Simulation summary

r²SCAN gives orthorhombic ordered Sn0.5Ge0.5 in Pmma, #51 (remark: metallic, and in good metals electrons carry most of the heat; the lattice part leaves out scattering by electrons, so may be too high) a lowest zone-center optical phonon frequency (negative if imaginary) of 53.29 cm^-1, an average κL at room temperature of 21.63 W/mK and an orientation-averaged phonon thermal conductivity at room temperature for isotopically pure material of 23.11 W/mK.

optPBE-vdW predicts that BeO in P42/mnm (+3% biaxial strain in the (110) plane) has a strain energy of 17.79 meV per atom and an average of the two in-plane principal stresses (tension taken as positive) of 12.74 GPa.

SCAN predicts that cubic Ir7Co in Fm-3m, #225 has a magnetization M of 0.41 μB/atom.

r²SCAN gives cubic SnHf3O8 in P-43m, #215 a ρ_calc of 9.795 g/cm³, an average nearest-neighbor distance of 2.058 Å, a unit-cell edge length a of 5.099 Å and an average distance from the Sn site to its 4 nearest neighbors of 1.971 Å.

HSE predicts that Sc2SSe2 in Immm (at 3 GPa) has a calculated band gap of 1.07 eV.

LDA (VWN) predicts that NaMgP in F-43m (on the lattice of NaMgAs) has a calculated band gap of 1.07 eV.

r²SCAN gives TiPd7 in I4/mmm (+1.2% biaxial strain in the (100) plane) a volume per atom of 15.0 Å³/atom.

rev-vdW-DF2 gives rhombohedral PtLa2Te in R-3m, #166 a volume per atom of 31.4 Å³/atom.

GGA-PBEsol predicts that Rb3OBr in Pm-3m has an effective mass of electrons of 0.29 m₀.

MACE-MPA-0 (machine-learned potential) gives NaCdPS4 in I-4 a lowest zone-center optical phonon frequency (negative if imaginary) of 51.72 cm^-1.

GGA-PBEsol gives rhombohedral PbZn5 in R32, #155 (lattice fixed to that of Ni5Pb) (remark: without LO-TO splitting) a maximum zone-center phonon frequency (no LO-TO splitting) of 290 cm^-1.

As measured, unstrained In2S3 (β, tetragonal, spinel type, I41/amd) has a smallest direct gap of 2.03 eV. DD-r²SCANH gives In2S3 in R-3c (+0.5% biaxial strain in the (10-10) plane) a calculated direct band gap of 1.948 eV.